Relaxed structures from a DFT study of the aqueous cleavage of the Ga-N bond of Ga(NH2)2(NH3)-NHGa(NH2)2(NH3) (a cluster model of GaN) by H3PO4; 3 further explicit waters

They can include metastable forms and fragments. Learned potentials proposed many of the starting structures.

An intermediate (2 Ga, 24 H, 7 N, 7 O and 1 P atoms, singlet), relaxed in B3LYP-D4 in a continuum of water:
41
pbc="F F F"
N -2.314 -0.716 -2.363
Ga -2.354 0.196 -0.592
N -3.965 0.526 0.32
N -1.513 1.953 -0.951
N -1.134 -0.871 0.469
Ga 0.784 -0.133 0.836
N 2.752 0.513 1.32
N 0.755 -1.078 2.784
N 1.571 -1.955 0.068
O 2.51 0.212 -2.939
P 1.056 0.25 -2.423
O 0.405 -1.152 -2.524
O 0.209 1.301 -3.162
O 1.09 0.676 -0.91
O -2.56 1.471 2.64
O -0.06 1.481 1.552
O 4.217 -0.54 -1.069
H -3.131 1.177 1.883
H -2.651 -0.13 -3.132
H -4.588 1.182 -0.153
H -4.51 -0.315 0.519
H -2.188 2.712 -1.068
H -0.917 2.147 -0.128
H -0.898 1.896 -1.791
H -1.069 -1.804 0.055
H 3.384 0.223 0.557
H 2.791 1.534 1.364
H 1.634 -1.552 3.01
H 0.6 -0.375 3.511
H 2.591 -1.954 -0.007
H -1.582 -1.015 1.378
H 1.296 -2.806 0.563
H 0.014 -1.776 2.888
H -2.868 -1.577 -2.369
H 3.145 0.164 2.197
H -1.639 1.478 2.266
H 1.199 -1.999 -0.894
H -1.301 -0.961 -2.545
H 0.564 2.081 1.982
H 5.089 -0.22 -1.34
H 3.586 -0.246 -1.8

An intermediate (2 Ga, 24 H, 7 N, 7 O and 1 P atoms, singlet), relaxed in B3LYP-D4 in a continuum of water:
41
pbc="F F F"
N -2.033 1.359 -0.328
Ga -0.657 1.71 1.102
N -1.932 0.68 2.472
N 0.59 2.578 -0.386
N 0.692 0.325 1.453
Ga 0.48 -1.476 0.417
N 1.376 -2.528 2.067
N 0.497 -3.272 -0.734
N 2.479 -1.175 -0.308
O 0.79 -1.655 -3.189
P 0.322 -0.324 -2.583
O -0.765 0.354 -3.44
O 1.507 0.637 -2.333
O -0.334 -0.634 -1.171
O -0.821 3.277 2.114
O -1.253 -1.859 1.216
O -1.461 2.83 -2.865
H -2.911 0.973 2.468
H -2.988 1.213 0.006
H -1.878 -0.314 2.18
H -1.603 0.745 3.438
H 1.409 3.024 0.035
H 0.939 1.876 -1.073
H 0.105 3.3 -0.925
H 0.684 0.107 2.453
H 0.673 -2.706 2.789
H 1.761 -3.437 1.8
H -0.393 -3.77 -0.669
H 0.609 -2.946 -1.709
H 3.123 -0.852 0.417
H 1.623 0.711 1.279
H 2.908 -1.995 -0.741
H 1.237 -3.948 -0.531
H -1.674 0.486 -0.765
H 2.136 -2.008 2.514
H -0.333 4.015 1.724
H 2.413 -0.439 -1.033
H -2.05 2.067 -1.074
H -1.919 -1.877 0.515
H -2.163 3.057 -3.491
H -1.183 1.891 -3.112

The products' complex (2 Ga, 24 H, 7 N, 7 O and 1 P atoms, singlet), relaxed in B3LYP-D4 in a continuum of water:
41
pbc="F F F"
N -1.776 -0.551 1.171
Ga -2.456 -0.882 -0.687
N -0.974 -0.641 -2.038
N -1.935 -2.919 -0.567
N -2.84 1.19 -0.841
Ga 1.498 1.356 0.475
N 1.655 1.866 -1.599
N 3.552 0.76 0.444
N 1.408 0.667 2.49
O 2.892 -2.013 0.689
P 1.381 -1.912 0.423
O 0.895 -2.955 -0.598
O 0.574 -2.021 1.74
O 1.077 -0.482 -0.2
O -0.405 1.836 0.513
O 1.973 3.177 1.018
O -4.249 -1.212 -1.083
H -0.863 -1.437 -2.671
H -2.516 -0.592 1.876
H -1.059 0.198 -2.615
H -0.099 -0.561 -1.461
H -2.309 -3.361 0.276
H -2.287 -3.457 -1.363
H -0.893 -3.024 -0.551
H -3.04 1.507 -1.793
H 1.968 1.074 -2.165
H 2.295 2.643 -1.773
H 4.045 1.011 -0.415
H 4.103 1.129 1.222
H 0.75 1.236 3.025
H -1.99 1.672 -0.493
H 2.298 0.687 2.993
H 3.533 -0.276 0.519
H -1.352 0.399 1.176
H 0.739 2.146 -1.958
H -0.474 2.684 0.971
H 1.064 -0.308 2.486
H -1.005 -1.2 1.451
H 2.904 3.241 1.269
H -4.454 -2.158 -1.099
H -3.628 1.481 -0.257

The reactants' complex (2 Ga, 24 H, 7 N, 7 O and 1 P atoms, singlet), relaxed in B3LYP-D4 in a continuum of water:
41
pbc="F F F"
N -2.04 -1.431 -0.015
Ga -1.878 0.112 1.251
N -1.183 -1.251 2.744
N -2.594 1.453 -0.238
N -0.087 0.923 1.228
Ga 1.559 -0.163 0.509
N 1.636 1.112 -1.193
N 2.798 1.35 1.517
N 3.499 -0.962 -0.113
O -0.909 1.237 -2.523
P -1.176 -0.088 -3.235
O 0.017 -1.036 -3.209
O -2.483 -0.747 -2.809
O -1.372 0.391 -4.809
O -3.269 0.563 2.432
O 1.628 -1.221 2.151
O 0.671 -1.562 -0.487
H -3.867 1.223 2.055
H -2.565 -2.223 0.36
H -1.322 -0.869 3.682
H -0.161 -1.392 2.61
H -1.996 1.422 -1.089
H -2.609 2.419 0.097
H -3.548 1.229 -0.531
H 0.151 1.148 2.198
H 0.708 1.176 -1.658
H 2.289 0.769 -1.901
H 2.371 2.28 1.538
H 3.728 1.466 1.108
H 4.039 -1.3 0.688
H -0.116 1.828 0.753
H 3.348 -1.764 -0.729
H 2.937 1.067 2.49
H -1.038 -1.71 -0.164
H 1.928 2.066 -0.969
H -1.642 -2.165 2.73
H 4.1 -0.306 -0.619
H -2.403 -1.2 -0.957
H 1.871 -2.133 1.936
H -1.553 -0.36 -5.396
H 0.535 -1.351 -1.434

A reactant or product on its own (1 Ga, 9 H, 3 N, 4 O and 1 P atoms, singlet), relaxed in B3LYP-D4 in a continuum of water:
18
pbc="F F F"
N -1.34 0.607 1.119
Ga -0.089 -0.811 0.458
N -0.499 -2.485 1.138
N 1.711 -0.129 0.969
O -0.091 -0.481 -1.389
P 0.405 0.843 -2.095
O 0.327 0.675 -3.583
O -0.683 1.975 -1.622
O 1.702 1.314 -1.487
H -1.299 1.418 0.488
H -1.119 0.931 2.067
H -1.44 -2.805 0.904
H 0.155 -3.215 0.85
H 1.722 0.394 1.85
H 2.408 -0.876 1.046
H 1.992 0.507 0.196
H -1.551 1.863 -2.041
H -2.311 0.277 1.131
